ωB97M-V/SMD//B3LYP-D4 run on the second intermediate in the aqueous cleavage of the Si-Ge bond of Si(GeH3)(OH)F-GeH3 (a cluster model of SiGe) by water, 3 further explicit waters, in pure water, associative path; at this point: with the bond broken and a new group on the center finished: IAO charge on the central Si atom = 1.61 e, IAO charge on the leaving Ge = -0.29 e
ωB97M-V/SMD//B3LYP-D4 run on third transition state in the aqueous cleavage of the Si-Ge bond of SiH(GeH3)2-GeH3 (a cluster model of SiGe) by F⁻ with NH4⁺, 3 further explicit waters, etchant at 1 mol/L, its parts already together, associative path; at this point: Si-O forms and H transfer finished: IAO charge on the central Si atom = 0.77 e, IAO charge on the leaving Ge = -0.15 e, bond order (Wiberg) of the nascent Si–O bond = 0.35
ωB97M-V/SMD//B3LYP-D4 run on the second intermediate in the aqueous cleavage of the Si-Si bond of SiH(OH)-Si on an edge of a ten-atom cage cut from silicon and capped with H, as on a (100) face (a cluster model of silicon) by water (helped by H3PO4), 3 further explicit waters, etchant at 1 mol/L, associative path; at this point: with the bond broken and a new group on the center finished: IAO charge on the central Si atom = 1.24 e, IAO charge on the leaving Si = -0.35 e
ωB97M-V/SMD//B3LYP-D4 run on second intermediate in the aqueous cleavage of the Si-Si bond of Si(OH)3-Si(OH)3 (a cluster model of silicon) by OH⁻, 3 further explicit waters, etchant at 1 mol/L, associative path; at this point: with the bond broken and a new group on the center finished: IAO charge on the central Si atom = 1.92 e, IAO charge on the leaving Si = 0.80 e
ωB97M-V/SMD//B3LYP-D4 run on the third transition state in the aqueous cleavage of the Si-H bond of Si(SiH3)2(OH)-H (a cluster model of silicon) by OH⁻ with N(CH3)4⁺, 3 further explicit waters, etchant at 1 mol/L, its parts already together, associative path; at this point: H transfer finished: IAO charge on the central Si atom = 1.07 e, IAO charge on the leaving H = -0.46 e
ωB97M-V/SMD//B3LYP-D4 run on third intermediate in the aqueous cleavage of the Si-Sb bond of SiF3-SbH2 (a cluster model of antimony-doped silicon) by HF2⁻, 3 further explicit waters, etchant at 1 mol/L, associative path; at this point: with the bond broken and a new group on the center finished: IAO charge on the central Si atom = 2.10 e, IAO charge on the leaving Sb = -0.53 e
ωB97M-V/SMD//B3LYP-D4 run on the third transition state in the aqueous cleavage of the Si-Si bond of SiH3-SiH3 (a cluster model of silicon) by OH⁻, 6 further explicit waters, etchant at 1 mol/L, associative path; at this point: H transfer finished: IAO charge on the central Si atom = 1.01 e, IAO charge on the leaving Si = -0.05 e